Q: What does optB86b-vdW give for the (010) surface of MoBiO4 [Pnc2] (8.1 Å film)?
A: The net spin moment is 0.17 Bohr magnetons per atom.

Q: What does PBEsol+DMFT give for Cd substituting for Si in MnFe2Si [Fm-3m] (1 in 8)?
A: The maximum dynamically screened moment of a d shell in the paramagnetic state is 2.712 μB and the largest unscreened (instantaneous) d-shell local moment is 3.049 μB.

Task: estimate the LDA result for a V_S^{0} center (site 3 of 3) in MgPb4S5 (magnesium lead sulfide) [Immm] (pure-element reservoirs, 30-atom supercell) (remark: doubtful: it includes the strain energy of another functional's geometry).
Answer: formation enthalpy 2.67 eV

Task: estimate the BEEF-vdW result for Ag2Al2SSe3 [C2].
Answer: theoretical band gap 1.60 eV

Task: estimate the PBEsol result for an O_N center in Ti5C4N [R-3m] (on 1 of 4 sublattice sites).
Answer: substitution energy -1.75 eV

Task: estimate the MS1 result for Sb substituting for P in CsRbCd2P2 [P-3m1] (1 in 8).
Answer: theoretical largest spacing between adjacent energy levels near the Fermi level 0.396 eV and theoretical E_gap (HOMO-LUMO) 0.396 eV

Q: What does DD-r2SCANH give for a neutral Ba vacancy in Ba2LuBiO6 [Fm-3m] (30-atom cell)?
A: The M_tot per cell is 2 μB.

Q: What does HSE06 give for Se substituting for S (site 5 of 8) in CdHg2Zn5S8 [P3m1] (1 in 24)?
A: The theoretical largest spacing between adjacent energy levels near the Fermi level is 1.425 eV and the theoretical E_gap (HOMO-LUMO) is 1.425 eV.

Q: What does PET-MAD-S 1.6 (machine-learned potential) give for Sr2AuCu [P21/m]?
A: The volume is 28.8 Å³ per atom.

Q: What does LDA give for Mo substituting for P (site 2 of 2) in CaP2N4 [Cc] (1 in 8)?
A: The theoretical E_gap (HOMO-LUMO) is 0.040 eV.

Q: What does PBEsol give for the intermetallic EuIrSn2(001) surface [Cmcm] (15.0 Å thick)?
A: The mean distance to the closest neighbouring atom is 2.781 Å, the z_max − z_min of the slab's atomic positions is 14.03 Å and the shortest interatomic distance is 2.672 Å.

Task: estimate the r²SCAN result for LaRhPdSi2 (lanthanum rhodium palladium silicide) [I-4m2].
Answer: formation energy per atom -0.99 eV/atom

Task: estimate the HSE06 result for the intermetallic YTiIr2Al(100) surface [I-4m2] (6.0 Å thick) (remark: doubtful: it includes the strain energy of another functional's geometry).
Answer: specific surface energy 1.68 J/m2

Q: What does HSEsol give for the intermetallic Ti4CoZn3(110) surface [P4/mmm] (6.4 Å thick)?
A: The density of states N(E) averaged over approximately E_F ± 0.2 eV is 0.390 states/eV per atom, the electron spin polarization in an energy window around E_F is -45.06 % and the largest local spin magnetic moment μ_spin is 1.884 μB.

Task: estimate the HSE06 result for a Zn_Pt^{0} center (site 1 of 3) in intermetallic Sr2Pt4Zn3Al [P-4m2] (cell size N_atoms = 40).
Answer: density of states N(E) averaged over approximately E_F ± 0.4 eV 0.320 states/eV per atom

Task: estimate the r2SCAN+SOC result for the intermetallic NbVMo2(110) surface [Fm-3m] (8.8 Å thick) (remark: doubtful: it includes the strain energy of another functional's geometry).
Answer: specific surface energy 2.75 J/m2